derived from HSE06, and from the study of doping limits (r²SCAN+rVV10, against HSE06's band edges) run on LiTlZn2S4 [I-42m] finished: span between the two doping limits = 0.73 eV
r²SCAN+rVV10 run on Li3Ir3In2 [P-4m2, #115] finished: density = 11.59 g/cm³, energy above competing phases = 120 meV/atom, cohesive energy = 4.31 eV/atom, states at Fermi level = 0.33 per eV per atom
HSE06 run on BaCdAlF7 [P2/c, #13] finished: computed least direct gap = 7.30 eV
r2SCAN run on Ca4Al2Sb2Se3 [R-3m, #166] finished: shear modulus = 34 GPa, Young's modulus = 82 GPa
r2SCAN run on TaWB2 [P2_1/m, #11], (210) surface plane (remark: on (210), N next to Ta, H to B and Ta) finished: barrier to splitting adsorbed NH3 in r2SCAN = 1.26 eV, transition-state energy for splitting NH3 in r2SCAN = -0.22 eV
r2SCAN run on La4Ta2O11 [P4_2/n, #86] finished: bulk modulus = 117 GPa
r2SCAN run on YSc2Ru5Si [R-3m] finished: density = 8.00 g/cm³, energy above competing phases = 74 meV/atom, cohesive energy = 5.87 eV/atom, states at Fermi level = 0.69 per eV per atom
HSE06 run on CsThCuPo3 [P2_1/m, #11] finished: computed least direct gap = 1.20 eV, computed band gap with spin-orbit coupling = 0.66 eV
r2SCAN run on Zn2Ti3O8 [P6_3mc, #186] finished: shear modulus = 56 GPa, Young's modulus = 151 GPa
HSE06 run on Cs8NaLi3Ge12As4 [R3] finished: formation energy = -0.31 eV per atom
r²SCAN+rVV10 run on Cs3Mg3CH3Br8 [Ama2, #40] finished: shear modulus = 9 GPa, Young's modulus = 23 GPa
r2SCAN run on pseudobrookite-type magnesium dititanate finished: net magnetic moment = 0.00 μB per atom
r2SCAN run on BeB6C [C2/m, #12] finished: net magnetic moment = 0.00 μB per atom
r2SCAN run on scandium niobate [Cmcm, #63] finished: volume = 14.2 Å³ per atom
r2SCAN run on CsKSn2O3 [R32, #155] finished: density = 4.43 g/cm³, cohesive energy = 3.91 eV/atom
r2SCAN run on Zr3Si4Se [Pmmn] finished: density = 5.45 g/cm³, energy above competing phases = 9 meV/atom, cohesive energy = 5.72 eV/atom, states at Fermi level = 0.28 per eV per atom